crystal, functional, remark, result
amorphous Si72Ca28 oxynitride with 32% N, r²SCAN+rVV10, a learned potential made the glass, density 2.745 g/cm^3; modulus of elasticity in tension 102 GPa; mean number of nearest neighbours around a cation 4.57; average bond length 1.960 angstrom; per-atom formation energy -2.45 eV per atom
amorphous Zn80Sn12Hf8 oxide, r²SCAN+rVV10, a learned potential made the glass, density 6.228 g/cm^3; modulus of elasticity in tension 102 GPa; mean number of nearest neighbours around a cation 4.50; average bond length 2.008 angstrom; per-atom formation energy -1.83 eV per atom
a-TaAlZrOx (Ta:Al:Zr = 89:6:5), r²SCAN+rVV10, a learned potential made the glass, density 7.413 g/cm^3; modulus of elasticity in tension 97.8 GPa; mean number of nearest neighbours around a cation 5.71; average bond length 1.964 angstrom; per-atom formation energy -3.06 eV per atom
a-GeAsSe (atomic ratio Ge:As:Se = 20:50:30), r²SCAN+rVV10, a learned potential made the glass, density 4.676 g/cm^3; modulus of elasticity in tension 27.7 GPa; average number of nearest neighbors per atom 2.91; average bond length 2.455 angstrom; per-atom formation energy -0.0107 eV per atom
amorphous Ga17Si12Se71, r²SCAN+rVV10, a learned potential made the glass, density 4.115 g/cm^3; modulus of elasticity in tension 19.7 GPa; average number of nearest neighbors per atom 2.73; average bond length 2.370 angstrom; per-atom formation energy -0.365 eV per atom
amorphous Ta59La36Hf5 oxide, r²SCAN+rVV10, a learned potential made the glass, density 7.420 g/cm^3; modulus of elasticity in tension 86.9 GPa; mean number of nearest neighbours around a cation 6.41; average bond length 2.213 angstrom; per-atom formation energy -3.36 eV per atom
W–Mo metallic glass (56 at.% W and 44 at.% Mo), r2SCAN, a learned potential made the glass, density 14.78 g/cm^3; average number of nearest neighbors per atom 13.0; average bond length 2.892 angstrom; per-atom formation energy 0.383 eV per atom
"a-Si-Al-O-N (cation ratio Si:Al = 73:27, N/(N+O) = 0.64)", r²SCAN+rVV10, a learned potential made the glass, density 2.965 g/cm^3; modulus of elasticity in tension 203 GPa; mean number of nearest neighbours around a cation 4.09; average bond length 1.753 angstrom; per-atom formation energy -1.75 eV per atom
"a-Ge–As–Te–Se (28 at.% Ge, 28 at.% As, 23 at.% Te and 21 at.% Se)", r²SCAN+rVV10, a learned potential made the glass, density 4.962 g/cm^3; modulus of elasticity in tension 24.6 GPa; average number of nearest neighbors per atom 2.83; average bond length 2.520 angstrom; per-atom formation energy -0.00129 eV per atom
"a-Ge–Sb–Se (38 at.% Ge, 29 at.% Sb and 33 at.% Se)", r²SCAN+rVV10, a learned potential made the glass, density 5.320 g/cm^3; modulus of elasticity in tension 34.7 GPa; average number of nearest neighbors per atom 3.11; average bond length 2.598 angstrom; per-atom formation energy -0.0182 eV per atom
a-TaAlZrSiOx (Ta:Al:Zr:Si = 41:36:15:8), r²SCAN+rVV10, a learned potential made the glass, density 5.732 g/cm^3; modulus of elasticity in tension 108 GPa; mean number of nearest neighbours around a cation 5.33; average bond length 1.929 angstrom; per-atom formation energy -3.16 eV per atom
a-InSiWOx (In:Si:W = 50:30:20), r²SCAN+rVV10, a learned potential made the glass, density 5.523 g/cm^3; modulus of elasticity in tension 70.2 GPa; mean number of nearest neighbours around a cation 5.05; average bond length 1.965 angstrom; per-atom formation energy -2.25 eV per atom
amorphous Ni59N18Nb17P6, r2SCAN, a learned potential made the glass, density 8.065 g/cm^3; average number of nearest neighbors per atom 10.4; average bond length 2.479 angstrom; per-atom formation energy -0.307 eV per atom
a-AlSiTaOx (Al:Si:Ta = 54:37:9), a learned potential, -, density 3.106 g/cm^3; number density of atoms 74.51 atoms/nm³; mean cation co-ordination number 4.297
"a-Si–Sb–Se (18 at.% Si, 7 at.% Sb and 75 at.% Se)", a learned potential, -, density 3.793 g/cm^3; number density of atoms 31.37 atoms/nm³
amorphous La33Ti31Si19Hf17 oxide, r²SCAN+rVV10, a learned potential made the glass, density 5.559 g/cm^3; modulus of elasticity in tension 104 GPa; mean number of nearest neighbours around a cation 6.02; average bond length 2.171 angstrom; per-atom formation energy -3.51 eV per atom
"a-B-Si-Al-O-N (cation ratio B:Si:Al = 38:34:28, N/(N+O) = 0.44)", r²SCAN+rVV10, a learned potential made the glass, density 2.568 g/cm^3; modulus of elasticity in tension 125 GPa; mean number of nearest neighbours around a cation 3.68; average bond length 1.659 angstrom; per-atom formation energy -1.99 eV per atom
a-ZnSiOx (Zn:Si = 70:30), r²SCAN+rVV10, a learned potential made the glass, density 4.355 g/cm^3; modulus of elasticity in tension 81.7 GPa; mean number of nearest neighbours around a cation 4.15; average bond length 1.878 angstrom; per-atom formation energy -2.12 eV per atom
"a-Ge–Sb–Te (19 at.% Ge, 49 at.% Sb and 32 at.% Te)", r²SCAN+rVV10, a learned potential made the glass, density 5.936 g/cm^3; modulus of elasticity in tension 31.5 GPa; average number of nearest neighbors per atom 3.02; average bond length 2.808 angstrom; per-atom formation energy 0.0791 eV per atom
amorphous Si81Al10Ca9 oxynitride with 33% N, r²SCAN+rVV10, a learned potential made the glass, density 2.722 g/cm^3; modulus of elasticity in tension 129 GPa; mean number of nearest neighbours around a cation 4.21; average bond length 1.794 angstrom; per-atom formation energy -2.33 eV per atom
a-InZnSiOx (In:Zn:Si = 38:37:25), r²SCAN+rVV10, a learned potential made the glass, density 5.243 g/cm^3; modulus of elasticity in tension 91.7 GPa; mean number of nearest neighbours around a cation 4.73; average bond length 1.992 angstrom; per-atom formation energy -2.07 eV per atom
"a-Si-Al-O-N (cation ratio Si:Al = 63:37, N/(N+O) = 0.5)", r²SCAN+rVV10, a learned potential made the glass, density 2.924 g/cm^3; modulus of elasticity in tension 175 GPa; mean number of nearest neighbours around a cation 4.09; average bond length 1.752 angstrom; per-atom formation energy -2.04 eV per atom
amorphous Si63Al37 oxide, r²SCAN+rVV10, a learned potential made the glass, density 2.356 g/cm^3; modulus of elasticity in tension 79.9 GPa; mean number of nearest neighbours around a cation 4.08; average bond length 1.681 angstrom; per-atom formation energy -3.00 eV per atom
a-Ge–Te (39 at.% Ge and 61 at.% Te), r²SCAN+rVV10, a learned potential made the glass, density 5.524 g/cm^3; modulus of elasticity in tension 26.4 GPa; average bond length 2.708 angstrom; per-atom formation energy 0.0580 eV per atom